Co6PdPtSi8 (space group R3) was studied in DFT-r2SCAN, where its calculated electronic band gap equals 0.00 eV.

A 2D form of BiSbSe2I2 (space group P2_1/m) (2L) was studied in HSEsol, where its calculated electronic band gap equals 2.00 eV.

Within DFT-PBEsol, the GaAlSb2 (11-20) surface (space group P3m1) (d_slab = 11.0 Å) is found to have a calculated electronic band gap of 0.94 eV.

Within HSEsol, HfZrGe2O8 (space group Pm) is found to have a calculated electronic band gap of 5.49 eV.